Computed values

| crystal | system | theory | remark | result |
|---|---|---|---|---|
| tetragonal (P42/nmc) Hf0.5Zr0.5O2 with Ti on 6.25% of the cation sites | clamped to the polar phase's (111) plane at -1% biaxial strain, in its own lowest orientation, one quasi-random Hf15Zr15Ti2O64 cell | r²SCAN+rVV10 | the tetragonal cell is distorted, and is tetragonal only on average | effective coordination number of titanium 4.3; mean bond length of titanium atoms 1.883 angstrom; effective coordination number of hafnium 6.3; mean bond length of hafnium atoms 2.115 angstrom; effective coordination number of zirconium 6.7; mean bond length of zirconium atoms 2.149 angstrom |
| an isolated pair of neutral Ba and Hf atoms | lowest electronic state found, classical scattering by the repulsive part of the potential, by centre-of-mass energy | scalar-relativistic CCSD(T) | not checked against measurements | σMT(E = 100 eV) 5.92 Å²; σMT(E = 300 eV) 3.77 Å²; σMT(E = 1000 eV) 2.14 Å² |
| Σ9 (221)[1-10] symmetric tilt CSL boundary in a bicrystal of CsCl-type RuAl with oxygen in interstitial boundary sites | 1.25 at/nm² of solute | RPBE | not checked against measurements | segregation energy from the same sort of site in bulk RuAl (negative if bound) at the most stable site -1.28 eV |
| gas-phase reaction Al(OiPr)3 + H2S → Al(OiPr)2(SH) + iPrOH | - | PBE0-D3(BJ) | not checked against measurements | 298 K reaction enthalpy 18.4 kJ mol⁻¹; entropy of reaction, ΔS_rxn (T = 298 K, P = 1 bar) 44 J/(mol K) |